VSn4Se10 (P-3m1) by LDA (remark: doubtful: it includes the strain energy of another functional's geometry) -> formation energy -0.3 eV per atom
CsRbLaRuO6 (F-43m) by r2SCAN -> formation energy -1.9 eV per atom
Ca6SO2Cl6 (P-31m) by SevenNet-l3i5+D3(BJ) (machine-learned potential) -> formation energy -2.6 eV per atom
Rb3Na6SbAs2O12 (I222) by PBEsol -> formation energy -1.7 eV per atom
TaRu (Imma) by r2SCAN -> formation energy -0.3 eV per atom
CsBrF2 (R-3m) by RPA@r²SCAN (remark: doubtful: it includes the strain energy of another functional's geometry) -> formation energy -1.9 eV per atom
BaCo2Si (Pmmn) by TM (remark: doubtful: it includes the strain energy of another functional's geometry) -> formation energy -0.2 eV per atom
CaSn2Te3 (Immm) by HSE06 (remark: doubtful: it includes the strain energy of another functional's geometry) -> formation energy -0.8 eV per atom